MgCd₂Cl₆ (P3̄1m) was studied in r²SCAN+D3(BJ) (remark: doubtful), where its orientationally averaged effective hole mass (harmonic average) equals 1.437 m0.

A 2D sheet of MoSTe (Cm) (2 monolayers) was studied in rVV10, where its orientationally averaged effective hole mass (harmonic average) equals 2.344 m0.

A 2D sheet of CdGeBr₂Cl₄ was studied in DFT-PBEsol (remark: doubtful), where its orientationally averaged effective hole mass (harmonic average) equals 4.412 m0.

Within PBE+D3(BJ), a 2D sheet of AlGaCl₆ (C2) (1L) (remark: doubtful) is found to have an orientationally averaged effective hole mass (harmonic average) of 1.081 m0.